a Ge dangling bond (backed by two Si and one Ge) with added O near the interface of SiO2 on relaxed Si0.5Ge0.5(001), 0.9 Å into the Si0.5Ge0.5 from interface 1 by TASK (remark: one site in one model; a lower structure may be missing; the passivant also bonds to other atoms; its rebonding leaves an atom further out short of a bond; the same calculation in HSE06 missed its lab check) => transition level above valence band of Si0.5Ge0.5 (0/-1) 0.75 eV